{"compound": "ZrRuSb", "space_group": "F-43m", "method": "r²SCAN", "electronic density of states N(EF) with SO coupling [per eV per atom]": 1.33}
{"compound": "gallium bismide", "space_group": "C2/m, no. 12", "method": "r2SCAN+rVV10", "electronic density of states N(EF) with SO coupling [per eV per atom]": 0.45}
{"compound": "BaSrPt4", "space_group": "F-43m", "method": "r²SCAN", "electronic density of states N(EF) with SO coupling [per eV per atom]": 0.64}
{"compound": "BiMg5", "space_group": "Pmmn, no. 59", "method": "r²SCAN", "electronic density of states N(EF) with SO coupling [per eV per atom]": 0.41}
{"compound": "Ac2C2I", "space_group": "C2/c, no. 15", "method": "r2SCAN+rVV10", "electronic density of states N(EF) with SO coupling [per eV per atom]": 0.33}
{"compound": "LaP2Pt2", "space_group": "P4/nmm, no. 129", "method": "r²SCAN", "electronic density of states N(EF) with SO coupling [per eV per atom]": 0.28, "binding energy per atom relative to free atoms (SOC included) [eV per atom]": 5.30}
{"compound": "Hf3ZrPd2", "space_group": "P4mm", "method": "r²SCAN", "electronic density of states N(EF) with SO coupling [per eV per atom]": 0.58}
{"compound": "Mo4Ta4W3", "space_group": "C2/m, no. 12", "method": "r²SCAN", "electronic density of states N(EF) with SO coupling [per eV per atom]": 0.43}
{"compound": "AuBaSb2", "space_group": "Cmcm, no. 63", "method": "r2SCAN+rVV10", "electronic density of states N(EF) with SO coupling [per eV per atom]": 0.34}
{"compound": "Au5CrPd6", "space_group": "P2/m, no. 10", "method": "r²SCAN", "electronic density of states N(EF) with SO coupling [per eV per atom]": 0.75}
{"compound": "La2PuS3", "space_group": "P-3m1", "method": "r²SCAN", "electronic density of states N(EF) with SO coupling [per eV per atom]": 0.57}
{"compound": "HfSn3Ti5", "space_group": "P63/mcm, no. 193", "method": "r²SCAN", "electronic density of states N(EF) with SO coupling [per eV per atom]": 0.10}
{"compound": "CaRhSb2", "space_group": "P4/nmm, no. 129", "method": "r²SCAN", "electronic density of states N(EF) with SO coupling [per eV per atom]": 0.58}
{"compound": "GeSbSr4", "space_group": "C2/c, no. 15", "method": "r²SCAN", "electronic density of states N(EF) with SO coupling [per eV per atom]": 0.19}
{"compound": "TaNbInC", "space_group": "P-6m2", "method": "r²SCAN", "electronic density of states N(EF) with SO coupling [per eV per atom]": 0.42}
{"compound": "SbSn5Te4", "space_group": "I4/mmm, no. 139", "method": "r2SCAN+rVV10", "electronic density of states N(EF) with SO coupling [per eV per atom]": 0.25}